DFT results

- tetragonal Ag2F2SeSr2Te (space group P4mm): r²SCAN powder SHG coefficient 3.11 pm/V, d_max for E(2ω) ∥ E(ω) 3.72 pm/V, Miller's delta 0.036 pm/V
- hexagonal PdSi2Y3Zn3 (space group P-62m): r²SCAN phonon energy at 50% accumulation of the 77 K electrical resistivity 13 meV
- scheelite-type BaMoO4 (space group I41/a), holes: r2SCAN with spin–orbit coupling Seebeck coefficient (1e+18 cm⁻³ doping, 600 K) 837 μV/K, Seebeck coefficient (1e+19 cm⁻³ doping, 600 K) 638 μV/K, Seebeck coefficient (1e+20 cm⁻³ doping, 600 K) 440 μV/K, Seebeck coefficient (1e+21 cm⁻³ doping, 600 K) 242 μV/K
- tetragonal BiLaO2Te (space group I4mm), holes: HSE06 with spin–orbit coupling Seebeck coefficient (1e+18 cm⁻³ doping, 300 K) 670 μV/K, Seebeck coefficient (1e+19 cm⁻³ doping, 300 K) 471 μV/K, Seebeck coefficient (1e+20 cm⁻³ doping, 300 K) 274 μV/K, Seebeck coefficient (1e+21 cm⁻³ doping, 300 K) 91 μV/K